Computed values

HSE12s predicts that neutral Va_As (site 3 of 4) in As4Zr7 [P-1] (44-atom cell) has a density of states within about 0.4 eV of the Fermi level of 0.572 states/eV per atom.
WC predicts that In substituting for Mn in AlB2-type MnB2 [P6/mmm] (1 in 8) has a density of states within about 0.4 eV of the Fermi level of 0.345 states/eV per atom, a spin polarisation near the Fermi level of -3.15 %, a net spin moment of the cell of 3.392 μB and a largest spin moment on one atom of 2.813 μB.
SCAN predicts that Ge_P (next to 3 B and 1 Ga) in B2GaP2Sb [P3m1] (1 in 8) has a theoretical widest gap near the Fermi level of 0.472 eV and a theoretical gap between filled and empty levels of 0.000 eV.
MACE-MPA-0 (machine-learned potential) predicts that P2PdPt3Te6 [C2/m] has a bulk modulus of 39 GPa.
HSE06 predicts that CsRbSbTl (010) [Imm2] (12.4 Å film) has a mean distance to the nearest neighbour of 3.374 Å, a distance between the film's outermost nuclei of 10.84 Å and a shortest distance between two atoms of 2.992 Å.
AM05 gives Ga2Li2S3Se [C2] (remark: doubtful: it includes the strain energy of another functional's geometry) an energy of formation of -0.96 eV/atom.
r2SCAN+D3(BJ) predicts that neutral Va_S (site 2 of 5) in NbS5Se3W3 [P3m1] (36-atom cell, from the pure elements) has a defect formation energy of 3.85 eV.
r2SCAN predicts that Co_Ti (site 2 of 3) in S3Ti2 [R-3] (1 in 12) has a lattice constant a of 5.958 Å, a lattice constant c of 17.28 Å, a mean distance from the doped site to its 6 nearest neighbours of 2.444 Å and a change in volume per atom of 0.111 %.
HISS predicts that O3V2 (100) [C2/m] (9.9 Å film) (remark: doubtful: it includes the strain energy of another functional's geometry) has a surface energy of 1.54 J/m2.
MACE-MPA-0 (machine-learned potential) gives neutral Va_Lu in AlLuPt [Pnma] (24-atom cell, from the pure elements) a defect formation energy of 3.17 eV.
r2SCAN predicts that S2Y (010) [C2/m] (4.3 Å film) has an electron affinity of 3.23 eV.
r2SCAN predicts that Li2MgS4Si [I-42m] has a volume of 20.1 Å³/atom.